crystal; space group; case; functional; remark; surface energy per unit area [J/m2]
(10-10) Ta2Ni3Al surface; P63/mmc, No. 194; 4.2 Å film; DFT (r2SCAN); -; 2.76
TiFe2Ga; Fm-3m; (110) surface, 4.1 Å film; PET-OMat-S (machine-learned potential); -; 1.85
W5Ag3; Immm; (100) surface, 5.0 Å film; rev-vdW-DF2; doubtful: it includes the strain energy of another functional's geometry; 2.48
(1 1 0) Pd4SiP surface; I41/amd, No. 141; 6.0 Å film; MS-PBEl; doubtful: it includes the strain energy of another functional's geometry; 0.99